DFT results

[ωB97M-V//ωB97X-D3(BJ)] gas-phase dissociation ZrCl3(OiPr)⁻ → ZrCl2(OiPr) + Cl⁻ (remark: not checked against measurements): E_diss at 0 K = 2.43 eV
[PBEsol (partly with r²SCAN force constants) + T-matrix and Boltzmann transport] ZnInGaO4 (R3m), F on O's site, ordered model, (1 Ga + 3 Zn)-coordinated O site, charge +1, no free-carrier scattering, 1e20 defects/cm³, averaged over directions (remark: the same calculation in r2SCAN missed its lab check on dopants that give free carriers; the defect's scattering is probably a little low; the real, disordered material conducts heat much less well): lattice thermal conductivity κL at 300 K including only the force-constant perturbation of the defect = 20.2 W/(m·K)
[LAK + Boltzmann transport with a constant mean free path] La₂CuGe₆ (#38), r2SCAN structure, axes b < a < c (remark: the same calculation in r2SCAN missed its lab check; so anisotropic that a polycrystal's value can lie far from the mean): low-field Hall coefficient R0 for H ∥ a at T = 295 K = 9.26 ×10⁻¹⁰ m³/C, ordinary RH at 295 K (H ∥ b, low-field limit, negative if electron-like) = 13.3 ×10⁻¹⁰ m³/C, RH (ordinary, B → 0, B ∥ c, T = 295 K, negative if electron-like) = 8.37 ×10⁻¹⁰ m³/C, ordinary ⟨RH⟩ (295 K, B → 0, orientation average) = 10.3 ×10⁻¹⁰ m³/C
[r2SCAN] In-Zn-O in the amorphous phase (In:Zn at. ratio 2:1), 24 Zn atoms, defect-free, quenched sample 1 (remark: not checked against measurements; a learned potential made the glass): site-to-site standard deviation of the initial-state zinc 1s core-level shift = 0.28 eV, most negative Zn 1s core-level binding-energy shift from the average (initial-state approximation) = -0.62 eV, initial-state EB,max − ⟨EB⟩ for the Zn 1s level of these atoms = 0.55 eV
[rev-vdW-DF2] the reaction CHCC* → CHC* + C* on Ru(10-11) (remark: this method missed its lab check): transition-state energy relative to the adsorbed reactant = 0.91 eV
[TASK] orthorhombic Ni₂Si (remark: not checked against measurements): G/A (ballistic) across (001) = 0.608 ×10¹⁵ S/m², G/A (ballistic) across (100) = 0.687 ×10¹⁵ S/m², G/A (ballistic) across (010) = 0.657 ×10¹⁵ S/m², G/A (ballistic) across (110) = 0.682 ×10¹⁵ S/m², G/A (ballistic) across (101) = 0.680 ×10¹⁵ S/m², G/A (ballistic) across (011) = 0.648 ×10¹⁵ S/m²
[PBE0-D3(BJ)] gas-phase reaction GaH2(hmds) → GaH + SiMe3(NHSiMe3), hmds: bis(trimethylsilyl)amido (remark: not checked against measurements): reaction enthalpy ΔHr at T = 298 K = 114.3 kJ/mol, entropy of reaction at 298 K and 1 bar = 149 J/(mol K)
[RPBE//rev-vdW-DF2] reaction SiF₂CH₃* → SiFCH₃* + F* on Ru/Si-terminated CsCl-type RuSi(110): transition-state energy relative to the adsorbed reactant = 0.77 eV
[PBEsol on rescaled r²SCAN geometries] Al (#225), brittle cleavage along a (111) sheet of Cr solutes occupying Al lattice sites, 3.63 Cr per nm² or 1 per 4 primitive cells of the plane, neutral cell, cut between atomic planes 2.30 Å apart (remark: not checked against measurements): relaxed W_sep (total for the two surfaces) = 2.16 J/m²
[PBE0-D3(BJ)//ωB97X-D3(BJ)] gaseous GaO2, name: gallium dioxide (remark: this method's mean absolute error is over its lab check's limit): adiabatic electron affinity (AEA) = 3.80 eV
[ωB97M-V//r²SCAN+rVV10] glassy HfF₄, reaction Hf* + 4 F* + 3 HI(g) → Hf vacancy + HfFI3(g) + 3 HF(g) at a top Hf atom (originally bonded to 6 F), 1.39 nm² cell (remark: r2SCAN+rVV10 missed its lab check on which materials etch; one site of one small amorphous model): ΔE_rxn per atom removed (overall reaction) = 4.07 eV
[PBEsol on r²SCAN+rVV10 geometries] freestanding (101)-oriented tetragonal Hf₀.₅Zr₀.₅O₂ (P42/nmc) thin film with a thickness of 5 cation layers, indexed on a 3.6 × 3.6 × 5.2 Å cell, Hf and Zr in alternate planes, with 1 NH3 taken up on each face per 45 Å² cell (remark: not checked against measurements; it may have no barrier to the lower form; sensitive to the arrangement of H; only metastable): magnitude of the vacuum potential step across the slab = 0.18 eV